First-principles data

When Sr₂ZrTiO₆ (P4mm) is calculated with DFT (PBEsol), the computed band gap is 1.94 eV. We ran PET-OMAD-S (machine-learned potential) on ScPt₅Sn₂ (I4/mmm) and found that its lowest optical phonon at the zone centre (negative if imaginary) is 61.82 cm⁻¹. When TaCr₂C₂ (R3̄m) is calculated with DFT-LDA, the density of states within about 0.2 eV of the Fermi level is 0.948 states/eV per atom. We ran vdW-DF on LiGaSnSe₄ (I4̄) and found that its mean electron effective mass is 0.26 electron masses.